Ba4Sr2Ca3 (C2/m) by HSE06 (remark: doubtful: it includes the strain energy of another functional's geometry) => formation energy 0.03 eV per atom
Ru2FeCr12 (I4/m) by r²SCAN (remark: doubtful) => density of states within about 0.4 eV of the Fermi level 0.905 states/eV per atom, spin polarisation near the Fermi level -1.41 %, largest spin moment on one atom 2.589 μB, energy of mixing from Cr4Ru and Cr4Fe in the I4/m structure -8.886 meV/atom
Yb2O2Se (P-3m1) by r²SCAN => median energy of the optical transitions 7.583 eV
double perovskite WCoSr2O6 (I4/m), (100) facet, d_slab = 8.3 Å by LDA (remark: not the ground state; doubtful: it includes the strain energy of another functional's geometry) => surface energy 1.55 J/m²
AlIn5P4As2 (P-4m2) by TASK => theoretical widest gap near the Fermi level 1.551 eV, theoretical gap between filled and empty levels 1.551 eV
matlockite-type BaFI (P4/nmm), F-site S, 1-in-8 replacement by PBEsol => net spin moment of the cell 0.991 μB, largest spin moment on one atom 0.309 μB
Y4CNO2 (I4/mmm), neutral N-site vacancy, pure-element reservoirs, 32-atom supercell by LDA (remark: doubtful: it includes the strain energy of another functional's geometry) => formation energy 4.68 eV
CoAsO4 (Imma), (110) facet, d_slab = 8.0 Å by PBEsol => theoretical smallest direct gap 0.738 eV